crystal  system  method  remark  calculated direct band gap [eV]
LuTlPI  sheet  vdW-DF-cx  -  2.744
BiSbSTe2  isolated sheet  HSE06 hybrid DFT  -  1.549
gallium(II) selenide  isolated sheet, two layers, parallel, Se over Ga  LAK  -  2.491
ScSbSe2Te  isolated sheet  r2SCAN meta-GGA  -  0.828
PtO2  sheet, two layers, turned 180°, O over a deeper O  r2SCAN meta-GGA  -  2.364
Sb2Se2Te  isolated sheet, two layers, parallel, Se over Se  HSE06 hybrid DFT  -  0.605
InS  sheet  RPBE  -  2.022
GeSb2Te4  sheet, two layers, turned 180°, Te over a deeper Te  HSE06 hybrid DFT  doubtful: the gap is so narrow that the bands may be crossed or inverted  0.101
InGaSeTe  isolated sheet, two layers, turned 180°, Te over Se  HSEsol  -  1.858
InGaSSe  isolated sheet, two layers, parallel, Se over S  RPBE+D3  -  1.371
Ga2SeS  isolated sheet  HSE06@PBE  -  3.242
tin(IV) sulfide  isolated sheet  HSE06 hybrid DFT  -  2.712
SbNbC2  isolated sheet, two layers, turned 180°, Sb over C  HSE03  -  1.687
lead dichloride  isolated sheet, two layers, turned 180°, Cl over Cl  DFT (PBEsol)  -  3.320
PbBr2  sheet, two layers, parallel, Br over Br  r2SCAN meta-GGA  -  3.345
InGaS2  isolated sheet  PBE+D3(BJ)  -  2.104
indium sulphide  isolated sheet, two layers, parallel, S over S  HSEsol  -  1.810
MoSeTe  isolated sheet, two layers, parallel, Te over Mo  DFT-LDA  -  0.792